Computed values

| crystal | symmetry | case | theory | remark | result |
|---|---|---|---|---|---|
| CoNiB2 | Amm2, no. 38 | (010) surface, 5.7 Å film | DFT (PBE) | doubtful: it includes the strain energy of another functional's geometry | surface energy 2.84 J/m² |
| Al2SbP | R3m, no. 160 | (11-20) surface, 4.1 Å film | DFT (r2SCAN) | - | ionization potential 5.79 eV |
| Si2COS | Cc | (010) surface, 6.2 Å film | DFT (PBEsol) | - | surface energy -0.18 J/m² |
| Ni2B (dinickel boride) | I4/mcm, no. 140 | (101) surface, 4.8 Å film | DFT (PBEsol) | - | work function 5.07 eV |